DFT results

Zn substituting for Sc at the Σ5 (310)[001] symmetric tilt grain boundary in L12 Al3Sc, 1.89 solute atoms per nm²
functional: r2SCAN + Landauer transport
remark: this method missed its lab check on pure metals' clean boundaries; may not be converged
impurity-induced excess boundary resistance (resistance × area): -0.12 fΩ m²
area-specific resistance: 1.67 fΩ m²
R̄: 49.2 %
Landauer conductance per unit area: 0.2944 ×10¹⁵ S/m²

Ta at the Σ19 (331)[1-10] symmetric tilt grain boundary in fcc Cu, substituting for Cu, 0.9 solute atoms per nm²
functional: PBEsol + Landauer transport
remark: the same calculation in r2SCAN missed its lab check on pure metals' clean boundaries; may not be converged
impurity-induced excess boundary resistance (resistance × area): 0.192 fΩ m²
area-specific resistance: 0.444 fΩ m²
R̄: 33.9 %
Landauer conductance per unit area: 0.7639 ×10¹⁵ S/m²

Mg substituting for Ni at the Σ9 (221)[1-10] symmetric tilt grain boundary in CsCl-type NiAl, 1.35 solute atoms per nm²
functional: LAK + Landauer transport
remark: the same calculation in r2SCAN missed its lab check on pure metals' clean boundaries; a lower structure may exist; may not be converged
impurity-induced excess boundary resistance (resistance × area): -0.060 fΩ m²
area-specific resistance: 1.12 fΩ m²
R̄: 54.3 %
Landauer conductance per unit area: 0.4841 ×10¹⁵ S/m²

O at the Σ5 (310)[001] symmetric tilt grain boundary in fcc Ir, interstitial, 1.07 solute atoms per nm²
functional: LAK + Landauer transport
remark: the same calculation in r2SCAN missed its lab check on pure metals' clean boundaries; may not be converged
impurity-induced excess boundary resistance (resistance × area): -0.035 fΩ m²

substitutional Mg (on Ti) at the (113) twin interface in Strukturbericht C54 TiSi2, 2.79 solute atoms per nm², with a the shortest axis and c the longest
functional: LAK + Landauer transport
remark: the same calculation in r2SCAN missed its lab check on pure metals' clean boundaries; the solute changed the boundary's structure; may not be converged
impurity-induced excess boundary resistance (resistance × area): 0.55 fΩ m²
area-specific resistance: 2.21 fΩ m²
R̄: 57.2 %
Landauer conductance per unit area: 0.2588 ×10¹⁵ S/m²

Ru at the Σ9 (114)[1-10] symmetric tilt grain boundary in bcc W, substituting for W, 2.35 solute atoms per nm²
functional: r2SCAN + Landauer transport
remark: this method missed its lab check on pure metals' clean boundaries; may not be converged
impurity-induced excess boundary resistance (resistance × area): 0.11 fΩ m²
area-specific resistance: 1.44 fΩ m²
R̄: 55.5 %
Landauer conductance per unit area: 0.3868 ×10¹⁵ S/m²

Al at the Σ9 (114)[1-10] symmetric tilt grain boundary in fcc Rh, substituting for Rh, 3.26 solute atoms per nm²
functional: r2SCAN + Landauer transport
remark: this method missed its lab check on pure metals' clean boundaries; may not be converged
impurity-induced excess boundary resistance (resistance × area): 0.045 fΩ m²
area-specific resistance: 0.455 fΩ m²
R̄: 51.9 %
Landauer conductance per unit area: 1.140 ×10¹⁵ S/m²

symmetric Σ7 (321)[-111] tilt grain boundary in RuAl (CsCl structure) decorated with P on Al sites, 3.0 solute atoms per nm²
functional: r2SCAN + Landauer transport
remark: this method missed its lab check on pure metals' clean boundaries; may not be converged
impurity-induced excess boundary resistance (resistance × area): -0.090 fΩ m²
area-specific resistance: 1.03 fΩ m²
R̄: 58.4 %
Landauer conductance per unit area: 0.5691 ×10¹⁵ S/m²

Sn at the Σ9 (221)[1-10] symmetric tilt grain boundary in bcc Mo, substituting for Mo, 1.12 solute atoms per nm²
functional: r2SCAN + Landauer transport
remark: this method missed its lab check on pure metals' clean boundaries; may not be converged
impurity-induced excess boundary resistance (resistance × area): -0.017 fΩ m²
area-specific resistance: 0.877 fΩ m²
R̄: 51.2 %
Landauer conductance per unit area: 0.5838 ×10¹⁵ S/m²

Ni substituting for Al at the (211) twin boundary in θ-CuAl2, 2.71 solute atoms per nm²
functional: r2SCAN + Landauer transport
remark: this method missed its lab check on pure metals' clean boundaries; may include another fault beside the boundary; may not be converged
impurity-induced excess boundary resistance (resistance × area): 0.153 fΩ m²
area-specific resistance: 1.07 fΩ m²
R̄: 50.4 %
Landauer conductance per unit area: 0.4721 ×10¹⁵ S/m²

Ag at the (11-21)[1-100] symmetric tilt grain boundary in hcp Ru, substituting for Ru, 2.39 solute atoms per nm²
functional: LAK + Landauer transport
remark: the same calculation in r2SCAN missed its lab check on pure metals' clean boundaries; may not be converged
impurity-induced excess boundary resistance (resistance × area): 0.117 fΩ m²
area-specific resistance: 0.515 fΩ m²
R̄: 44.7 %
Landauer conductance per unit area: 0.8688 ×10¹⁵ S/m²

Mo substituting for Si at the (011) twin boundary in MnP-type NiSi, 3.01 solute atoms per nm²
functional: PBEsol + Landauer transport
remark: the same calculation in r2SCAN missed its lab check on pure metals' clean boundaries; the solute hardly binds there; the solute's site lies off the boundary plane; the solute changed the boundary's structure; may not be converged
impurity-induced excess boundary resistance (resistance × area): 0.6 fΩ m²
area-specific resistance: 2.38 fΩ m²
R̄: 57.6 %
Landauer conductance per unit area: 0.2420 ×10¹⁵ S/m²